{"formula": "ZnAl2ZrN4", "sg": "Pc", "xc": "HSE", "calculated minimum direct band gap [eV]": 4.70, "calculated SOC-corrected band gap [eV]": 4.13}
{"formula": "HfZr3Si5Se", "sg": "Cmcm", "xc": "r²SCAN", "magnetic moment per atom [Bohr magnetons per atom]": 0.00}
{"formula": "LiAg3Ti2O6", "sg": "C2/m", "xc": "r²SCAN", "rigidity modulus [GPa]": 39, "modulus of elasticity in tension [GPa]": 105}
{"formula": "CrPa2O8(110)", "sg": "P-1", "case": "non-spin-polarized", "xc": "r²SCAN", "surface energy γ [J/m²]": 0.43}
{"formula": "MnGeO4", "sg": "P4/m", "xc": "r²SCAN", "bulk modulus K [GPa]": 146}
{"formula": "MgMn3Mo4O16", "sg": "Cm", "xc": "r2SCAN+U", "max. atomic moment [μ_B]": 4.15, "μ_0M [T]": 0.00, "magnetic energy difference ΔE = E_other − E_FM (lowest-energy other order) [meV per magnetic atom]": -3}
{"formula": "BaIn2Te4", "sg": "Cccm", "xc": "r2SCAN+rVV10", "hole effective mass in the heaviest direction [m_0]": 1.99, "VB1–VB2 splitting at the VBM [eV]": 0.10, "minimum energy spacing between the highest and second-highest valence bands near the band edge [eV]": 0.02, "magnitude of the exchange splitting of the valence band edge [eV]": 0.00}
{"formula": "Y3BiO6(111)", "sg": "Ia-3", "xc": "r²SCAN", "r2SCAN-calculated energy of nondissociative adsorption of H2 [eV]": -0.11}
{"formula": "BaYb4Te5", "sg": "R-3m", "xc": "r2SCAN+rVV10", "atomic volume [Å³/atom]": 32.5}
{"formula": "Ru2AlGe", "sg": "Fm-3m", "xc": "RPA on RPBE's orbitals, for r2SCAN's lowest face", "E_surf (RPA) [J/m²]": 2.18}
{"formula": "Ag3TaTe4", "sg": "P-43m", "xc": "SCAN", "calculated bandgap [eV]": 1.38}
{"formula": "W8MnAl", "sg": "P4/m", "xc": "r²SCAN", "max. atomic moment [μ_B]": 3.34, "μ_0M [T]": 0.24, "abs(P(E_F)) [%]": 39, "magnetic energy difference ΔE = E_other − E_FM (lowest-energy other order) [meV per magnetic atom]": 21}
{"formula": "LiCu4Mg9BeGa5Te20", "sg": "I-4", "xc": "the study of doping limits (r2SCAN+rVV10, against HSE06's band edges)", "p-type doping limit above the VBM [eV]": 0.62, "E_C − E_F at the n-type doping limit [eV]": 0.99, "lower of the two doping limits, each measured into the gap from its band edge [eV]": 0.62}
{"formula": "TlPaO3", "sg": "Pm-3m", "xc": "HSE", "calculated minimum direct band gap [eV]": 4.19}
{"formula": "LaLu(BO3)2", "sg": "R-3", "xc": "HSE", "calculated minimum direct band gap [eV]": 6.89}
{"formula": "Zr3Os3SiP2", "sg": "P-62m", "case": "(10-11) surface", "xc": "GGA-PBEsol", "surface energy γ [J/m²]": 2.42}
{"formula": "CsTaW3Se2S6", "sg": "P63/mmc", "xc": "HSE", "calculated bandgap [eV]": 1.94}
{"formula": "AlTi2Se4", "sg": "C2/m", "xc": "r2SCAN+rVV10", "bulk modulus K [GPa]": 76}
{"formula": "Eu3Zn2Sb4", "sg": "C2/m", "xc": "r2SCAN+rVV10", "magnetic moment per atom [Bohr magnetons per atom]": 2.30}
{"formula": "ordered Mg0.5Hg0.5GeP2", "sg": "I-4", "xc": "r2SCAN+rVV10", "magnetic moment per atom [Bohr magnetons per atom]": 0.00}
{"formula": "Si2ON2", "sg": "Cmc21", "xc": "r²SCAN", "energy gain upon hole self-trapping [eV]": 0.26, "depth of the in-gap state of the self-trapped hole [eV]": 1.15}
{"formula": "AgAu2Sc6Ga3O15", "sg": "P-6m2", "xc": "r²SCAN", "atomic volume [Å³/atom]": 12.3}
{"formula": "ordered CsCuTe0.5S0.5", "sg": "Pmmn", "xc": "r²SCAN", "theoretical density [g cm⁻³]": 4.27, "E_coh per atom [eV/atom]": 3.14}
{"formula": "BaAg2GeS4", "sg": "I-42m", "xc": "r2SCAN+rVV10", "E_f [eV/atom]": -0.93}